Computed values

scalar-relativistic r2SCAN gives an isolated neutral Ne–Hf atom pair (pair energy minus the sum of the isolated-atom energies, lowest state found) (remark: not checked against measurements; lacks spin-orbit coupling, which matters here) an energy relative to the separated atoms at R = 1.4 Å of 13.02 eV, an energy relative to the separated atoms at R = 1.5 Å of 8.424 eV, an energy relative to the separated atoms at R = 1.6 Å of 5.544 eV, an energy relative to the separated atoms at R = 1.8 Å of 2.426 eV, an energy relative to the separated atoms at R = 2 Å of 1.145 eV and an energy relative to the separated atoms at R = 2.2 Å of 0.628 eV.
scalar-relativistic Hartree-Fock predicts that an isolated neutral C–Sn atom pair (pair energy minus the sum of the isolated-atom energies, lowest state found) (remark: not checked against measurements) has an energy relative to the separated atoms at R = 0.45 Å of 867.4 eV, an energy relative to the separated atoms at R = 0.5 Å of 648.2 eV, an energy relative to the separated atoms at R = 0.6 Å of 366.0 eV, an energy relative to the separated atoms at R = 0.7 Å of 213.4 eV, an energy relative to the separated atoms at R = 0.8 Å of 129.8 eV and an energy relative to the separated atoms at R = 0.9 Å of 81.79 eV.
scalar-relativistic PBE0 predicts that an isolated neutral Y–Cs atom pair (pair energy minus the sum of the isolated-atom energies, lowest state found) (remark: not checked against measurements) has an energy relative to the separated atoms at R = 1.4 Å of 67.56 eV, an energy relative to the separated atoms at R = 1.5 Å of 47.84 eV, an energy relative to the separated atoms at R = 1.6 Å of 34.13 eV, an energy relative to the separated atoms at R = 1.8 Å of 17.42 eV, an energy relative to the separated atoms at R = 2 Å of 8.654 eV and an energy relative to the separated atoms at R = 2.2 Å of 4.188 eV.
scalar-relativistic MP2 gives an isolated neutral O–Ga atom pair (pair energy minus the sum of the isolated-atom energies, lowest state found) (remark: not checked against measurements) an energy relative to the separated atoms at R = 0.45 Å of 670.9 eV, an energy relative to the separated atoms at R = 0.5 Å of 482.5 eV, an energy relative to the separated atoms at R = 0.6 Å of 266.0 eV, an energy relative to the separated atoms at R = 0.7 Å of 156.4 eV, an energy relative to the separated atoms at R = 0.8 Å of 94.27 eV and an energy relative to the separated atoms at R = 0.9 Å of 55.39 eV.
scalar-relativistic Hartree-Fock gives an isolated neutral Tc–Cs atom pair (pair energy minus the sum of the isolated-atom energies, lowest state found) (remark: not checked against measurements) an energy relative to the separated atoms at R = 1.4 Å of 58.32 eV, an energy relative to the separated atoms at R = 1.5 Å of 39.89 eV, an energy relative to the separated atoms at R = 1.6 Å of 27.54 eV, an energy relative to the separated atoms at R = 1.8 Å of 13.73 eV, an energy relative to the separated atoms at R = 2 Å of 7.531 eV and an energy relative to the separated atoms at R = 2.2 Å of 4.526 eV.
scalar-relativistic ωB97M-V gives an isolated neutral O–Cs atom pair (pair energy minus the sum of the isolated-atom energies, lowest state found) (remark: not checked against measurements) an energy relative to the separated atoms at R = 1.8 Å of -1.820 eV and an energy relative to the separated atoms at R = 2 Å of -2.880 eV.
scalar-relativistic MP2 predicts that an isolated neutral Fe–Xe atom pair (pair energy minus the sum of the isolated-atom energies, lowest state found) (remark: not checked against measurements) has an energy relative to the separated atoms at R = 0.5 Å of 2116.0 eV, an energy relative to the separated atoms at R = 0.6 Å of 1141.0 eV, an energy relative to the separated atoms at R = 0.7 Å of 669.7 eV, an energy relative to the separated atoms at R = 0.8 Å of 417.9 eV, an energy relative to the separated atoms at R = 0.9 Å of 263.9 eV and an energy relative to the separated atoms at R = 1 Å of 164.6 eV.
scalar-relativistic ωB97M-V predicts that an isolated pair of neutral S and Ir atoms (lowest electronic state found, relative to the separate atoms) (remark: not checked against measurements) has an energy relative to the separated atoms at R = 0.3 Å of 7221.7 eV, an energy relative to the separated atoms at R = 0.35 Å of 4842.5 eV, an energy relative to the separated atoms at R = 0.4 Å of 3356.3 eV, an energy relative to the separated atoms at R = 0.45 Å of 2371.2 eV, an energy relative to the separated atoms at R = 0.5 Å of 1707.4 eV and an energy relative to the separated atoms at R = 0.6 Å of 943.6 eV.
scalar-relativistic Hartree-Fock predicts that an isolated neutral Rb–Tc atom pair (pair energy minus the sum of the isolated-atom energies, lowest state found) (remark: not checked against measurements) has an energy relative to the separated atoms at R = 2.4 Å of 2.479 eV, an energy relative to the separated atoms at R = 2.6 Å of 1.726 eV and an energy relative to the separated atoms at R = 2.8 Å of 1.260 eV.
scalar-relativistic r2SCAN gives an isolated neutral Sb–Hf atom pair (pair energy minus the sum of the isolated-atom energies, lowest state found) (remark: not checked against measurements) an energy relative to the separated atoms at R = 0.9 Å of 440.7 eV and an energy relative to the separated atoms at R = 1 Å of 280.7 eV.
scalar-relativistic Hartree-Fock predicts that an isolated neutral F–Ba atom pair (pair energy minus the sum of the isolated-atom energies, lowest state found) (remark: not checked against measurements) has an energy relative to the separated atoms at R = 0.2 Å of 8957.9 eV, an energy relative to the separated atoms at R = 0.25 Å of 5516.5 eV, an energy relative to the separated atoms at R = 0.3 Å of 3657.1 eV, an energy relative to the separated atoms at R = 0.35 Å of 2550.0 eV, an energy relative to the separated atoms at R = 0.4 Å of 1816.1 eV and an energy relative to the separated atoms at R = 0.45 Å of 1312.2 eV.
scalar-relativistic CCSD(T) gives an isolated pair of neutral N and Re atoms (lowest electronic state found, relative to the separate atoms) (remark: not checked against measurements; lacks spin-orbit coupling, which matters here) an energy relative to the separated atoms at R = 0.8 Å of 134.6 eV, an energy relative to the separated atoms at R = 0.9 Å of 75.02 eV, an energy relative to the separated atoms at R = 1 Å of 40.86 eV, an energy relative to the separated atoms at R = 1.1 Å of 20.93 eV, an energy relative to the separated atoms at R = 1.2 Å of 8.882 eV and an energy relative to the separated atoms at R = 1.3 Å of 1.640 eV.